At the transition-state theory on r2SCAN+rVV10 level, the reaction SnCl4 → SnCl3* + Cl* (opening one of the surface's Si-O bonds) on dried amorphous SiO2 surface exposing strained Si sites (free OH density 1.4 nm⁻²) (surface cell area 1.45 nm², p = 10 Pa) (remark: this method missed its lab check on sticking probabilities; an unconfirmed saddle; one patch of a glass that a learned potential made; the slab has a lower form; with estimated vibrations) shows a log10(r_net / s⁻¹) per site at 150 °C, competing reactions neglected of 1.9, a log10(r_net / s⁻¹) per site at 250 °C, competing reactions neglected of 1.5, a log10(r_net / s⁻¹) per site at 350 °C, competing reactions neglected of 1.3 and a log10(r_net / s⁻¹) per site at 450 °C, competing reactions neglected of 1.2.
At the transition-state theory on HSE06-D3(BJ)//r2SCAN+rVV10 level, the reaction [C5H7O2]* + Hf(OiPr)4 → OiPr* + [C5H7O2]Hf(OiPr)3 (Hf(OiPr)4 = tetraisopropoxohafnium) at a full inhibitor layer of acetylacetone (enol) (bound by Hacac + NH2* → C5H7O2* + NH3; 3.4 per nm²) on amorphous Si3N4 with 4.3 NH2 and 4.3 NH per nm² (1.16 nm² cell, gas at 10 Pa) (remark: not checked against measurements; crowded by its periodic images; from a constrained structure, not a true saddle; its edge-sharing tetrahedra may be unusually reactive; one patch of a glass that a learned potential made; the final products' energy is unknown; the slab has a lower form; with estimated vibrations) shows a log10(r_net / s⁻¹) per site at 150 °C, competing reactions neglected of -62.4, a log10(r_net / s⁻¹) per site at 250 °C, competing reactions neglected of -51.6 and a log10(r_net / s⁻¹) per site at 350 °C, competing reactions neglected of -44.3.
At the transition-state theory on optB88-vdW//r2SCAN+rVV10 level, the reaction [C6H15O3Si]* + MoO2Cl2 → Cl* + [C6H15O3Si]MoO2Cl* at a full inhibitor layer of trimethoxy(propyl)silane (bound by Si(nPr)(OMe)3 → SiC6H15O3* + ½ H2; 1.9 per nm²) on bare Ru(0001) (1.57 nm² cell, gas at 10 Pa) (remark: not checked against measurements; from a constrained structure, not a true saddle; other bonds change too; the adsorbed precursor is ionized, so this holds only at about one per cell; the product can fall back, so it assumes a further step that takes 1 s; the top may be a constrained point on the way into the layer; with estimated vibrations) shows a log10(r_net / s⁻¹) per site at 250 °C, competing reactions neglected of -7.0, a log10(r_net / s⁻¹) per site at 400 °C, competing reactions neglected of -8.5 and a log10(r_net / s⁻¹) per site at 550 °C, competing reactions neglected of -9.3.
According to transition-state theory on ωB97M-V//r2SCAN+rVV10, the reaction Hf(NMe2)4 → HfC8H24N4(H)* (in which the surface's O-H bond parts, with what it took from the surface in brackets; Hf(NMe2)4 = tetrakis(dimethylamido)hafnium) at a full inhibitor layer of chlorotrimethylsilane (bound by SiMe3Cl + H* → SiC3H9* + HCl; 2.5 per nm²) on amorphous HfO2 with 6.7 OH per nm² (1.19 nm² cell, gas at 10 Pa) (remark: not checked against measurements; a product has no bond to the surface, and might desorb; one patch of a glass that a learned potential made; the product can fall back, so it assumes a further step that takes 1 s; with estimated vibrations) has a log10(r_net / s⁻¹) per site at 150 °C, competing reactions neglected of -12.0, a log10(r_net / s⁻¹) per site at 250 °C, competing reactions neglected of -13.7 and a log10(r_net / s⁻¹) per site at 350 °C, competing reactions neglected of -14.8.
At the transition-state theory on HSE06-D3(BJ)//r2SCAN+rVV10 level, the reaction MoCl5 → MoCl4* + Cl* at a full inhibitor layer of benzotriazole (bound by benzotriazole + OH* → C6H4N3* + H2O; 3.6 per nm²), less one molecule per cell, on amorphous Al2O3 with 7.2 OH per nm² (1.11 nm² cell, gas at 10 Pa) (remark: not checked against measurements; a product has no bond to the surface, and might desorb; an unconfirmed saddle; one patch of a glass that a learned potential made; other bonds change too; the product can fall back, so it assumes a further step that takes 1 s; the slab has a lower form; with estimated vibrations) shows a log10(r_net / s⁻¹) per site at 250 °C, competing reactions neglected of 3.6, a log10(r_net / s⁻¹) per site at 400 °C, competing reactions neglected of 1.9 and a log10(r_net / s⁻¹) per site at 550 °C, competing reactions neglected of -0.9.
According to transition-state theory on rev-vdW-DF2//r2SCAN+rVV10, the reaction C2H5O* + H2 → EtOH + H* at a full inhibitor layer of ethanol (bound by EtOH → C2H5O* + ½ H2; 4.7 per nm²) on bare Cu(111) (1.48 nm² cell, gas at 10 Pa) (remark: r2SCAN+rVV10 missed its lab check on layers' densities and losses) has a log10(r_net / s⁻¹) per site at 150 °C, competing reactions neglected of -2.9, a log10(r_net / s⁻¹) per site at 250 °C, competing reactions neglected of -1.8, a log10(r_net / s⁻¹) per site at 350 °C, competing reactions neglected of -1.1 and a log10(r_net / s⁻¹) per site at 450 °C, competing reactions neglected of -0.5.
At the transition-state theory on rev-vdW-DF2//r2SCAN+rVV10 level, the reaction [C11H19O2]* + Hf(NMe2)4 → NMe2* + [C11H19O2]Hf(NMe2)3* (Hf(NMe2)4 = tetrakis(dimethylamido)hafnium) at a full inhibitor layer of 2,2,6,6-tetramethyl-3,5-heptanedione (enol) (bound by Hthd → C11H19O2* + ½ H2; 1.3 per nm²) on bare W(110) (1.48 nm² cell, gas at 10 Pa) (remark: not checked against measurements; from a constrained structure, not a true saddle; the final products' energy is unknown; with estimated vibrations) shows a log10(r_net / s⁻¹) per site at 150 °C, competing reactions neglected of -58.4, a log10(r_net / s⁻¹) per site at 250 °C, competing reactions neglected of -48.6 and a log10(r_net / s⁻¹) per site at 350 °C, competing reactions neglected of -41.8.
According to transition-state theory on HSE06-D3(BJ)//r2SCAN+rVV10, the reaction C5H7O2* + H2O → Hacac + OH* at a full inhibitor layer of acetylacetone (enol) (bound by Hacac + OH* → C5H7O2* + H2O; 3.0 per nm²) on hydroxylated monoclinic ZrO2(-111), with 4.5 bridging OH per nm² (1.33 nm² cell, gas at 10 Pa) (remark: r2SCAN+rVV10 missed its lab check on layers' densities and losses; an upper limit; the loss may only thin the layer) has a log10(r_net / s⁻¹) per site at 150 °C, competing reactions neglected of -10.5, a log10(r_net / s⁻¹) per site at 250 °C, competing reactions neglected of -8.5, a log10(r_net / s⁻¹) per site at 350 °C, competing reactions neglected of -7.1 and a log10(r_net / s⁻¹) per site at 450 °C, competing reactions neglected of -6.0.